Computed values

PBEsol+SOC gives Sc4TiVPd6 (C2/m) (remark: doubtful: it includes the strain energy of another functional's geometry) a mixing energy relative to Sc$_2$TiPd$_3$ and Sc$_2$VPd$_3$ in the Cmmm structure of -6.330 meV per atom.